Computed values

r2SCAN shifted to the HSE06 gap gives Ba3SrMg4F16 (Cm) an index of refraction for 589 nm light polarized perpendicular to the bc-plane of 1.46, a refractive index n<sub>c</sub> at 589 nm of 1.48 and a n (E ∥ b, λ = 589 nm) of 1.48.
r2SCAN+rVV10 shifted to the HSE06 gap predicts that Ba<sub>2</sub>SiSe<sub>4</sub> (No. 11) has a RI at 589 nm (almost normal to the bc plane) of 2.41, a n (E ∥ b, λ = 589 nm) of 2.42 and a RI at 589 nm (8° from the c axis) of 2.47.
r2SCAN+rVV10 shifted to the HSE06 gap predicts that SrLa<sub>2</sub>Br<sub>8</sub> (No. 12) has a RI at 589 nm (38° from the c axis) of 1.93, a n(589 nm) at 37° from the a axis of 1.99 and a n (E ∥ b, λ = 589 nm) of 2.02.
r2SCAN+rVV10 shifted to the HSE06 gap gives RbErSeS (No. 160) a refractive index at 589 nm (E ⊥ c) of 2.36 and a refractive index n<sub>c</sub> at 589 nm of 2.24.
r2SCAN+rVV10 shifted to the HSE06 gap gives monoclinic Tl2CeCu2Se4 (C2/m) a n (E ∥ b, λ = 589 nm) of 3.57, a refractive index approximately perpendicular to (001) at a wavelength of 589 nm of 3.62 and a n(589 nm) at 7° from the a axis of 4.10.
r2SCAN+rVV10 shifted to the HSE06 gap gives NaAtBr<sub>2</sub> (No. 166) a refractive index at 589 nm (E ⊥ c) of 1.73 and a refractive index n<sub>c</sub> at 589 nm of 2.71.
r2SCAN+rVV10 shifted to the HSE06 gap gives Sr<sub>3</sub>ScBi<sub>3</sub> (No. 12) a RI at 589 nm (23° from the c axis) of 3.89, a n (E ∥ b, λ = 589 nm) of 4.33 and a n(589 nm) at 31° from the a axis of 4.41.
r2SCAN shifted to the HSE06 gap predicts that LiZnPO<sub>4</sub> (No. 146) has a refractive index at 589 nm (E ⊥ c) of 1.60 and a refractive index n<sub>c</sub> at 589 nm of 1.61.